DFT results

Crystal	Space group	System	Method	Remark	Result
CaHfNi2	P4/mmm	-	r²SCAN	-	lattice parameter a 3.225 Å; c-axis length 6.878 Å; ρ_calc 7.800 g/cm^3; mean distance to the closest neighbouring atom 2.757 Å
Mg3Se2Te	Imm2	-	OFR2	-	enthalpy of formation -1.17 eV per atom
RhCo3Zn4	P4/mmm	-	GGA-PBEsol	-	ρ_calc 9.455 g/cm^3; mean distance to the closest neighbouring atom 2.475 Å; lattice parameter a 4.057 Å; c-axis length 5.775 Å; average distance from the Co site to its 8 nearest neighbors 2.480 Å
TaPd	P4/nmm	+3% biaxial strain in the (001) plane, other dimensions held	HSE	-	mean density of states in a window of roughly ±0.2 eV centred on EF 0.374 states/eV per atom; average band velocity magnitude at EF 5.908 10⁵ m/s; energy relative to the unstrained structure 43.52 meV per atom; average of the two in-plane principal stresses (tension taken as positive) 13.15 GPa
ScZrZn	P4/nmm	-	optB86b-vdW	-	mean density of states in a window of roughly ±0.2 eV centred on EF 0.958 states/eV per atom
ordered GeS0.5Te0.5	Cm	biaxial ε∥ = -0.5%, (001) plane	HSE	-	calculated energy band gap 0.94 eV
SrPt2Al	R-3m	-	GGA-PBEsol	-	direction-averaged resistivity scaling figure of merit (ρ0λ) 15.38 10⁻¹⁶ Ω m²; (ρλ)_ab 12.01 10⁻¹⁶ Ω m²; product of resistivity and electron mean free path along the c direction 34.95 10⁻¹⁶ Ω m²; polycrystalline Poisson's ratio ν (Hill average) 0.303; longitudinal sound velocity vl (polycrystalline) 3.454 km s⁻¹; shear sound speed (polycrystalline) 1.834 km s⁻¹
BaSrY4O8	F-43m	-	GAM	-	direction-averaged optical dielectric constant 3.731; direction-averaged n(0) 1.932; optical anisotropy Δn (ne − no) 0.000
MgTe	R-3m	+0.5% biaxial strain in the (0001) plane	HSE06+D3(BJ)	without LO-TO splitting	ω_max(Γ) 269 cm-1
Mg3ZnSe4	I-42m	-	SevenNet-0 (machine-learned potential)	-	Voigt–Reuss–Hill shear modulus 18.46 GPa; Hill Young's modulus EH 49.18 GPa; C11 63.34 GPa; C12 41.90 GPa; C13 41.59 GPa; C33 62.77 GPa
Ti3Pt3Ge2Sn	I-4m2	-	rev-vdW-DF2	-	calculated energy band gap 0.90 eV
HfTiSi	Ima2	-	r²SCAN	-	volume per atom 17.1 Å³ per atom